calcium lutetium oxide (CaLu$_{2}$O$_{4}$) (space group Cmcm) by PBE0 => computed minimum vertical gap between the valence and conduction bands 5.74 eV, computed E$_{g}$ (with SOC) 5.51 eV, calculated density 8.01 g/cm3, decomposition energy (negative if stable) 56 meV/atom [experiment: CaLu2O4 (CaFe2O4 type, Pnma): density 8.09 g/cm³ (single crystal, X-ray diffraction)]
Ti5Sn3 (space group P63/mcm) by r2SCAN+rVV10, from the optical spectrum => ω$_{p}$,intra 2.11 eV
Y$_{2}$CH (space group R-3m) by r2SCAN => mean atomic volume 16.2 Å^3/atom
Sc$_{4}$SbTe$_{3}$ (space group Cmmm) by r2SCAN+rVV10 => compression modulus 69 GPa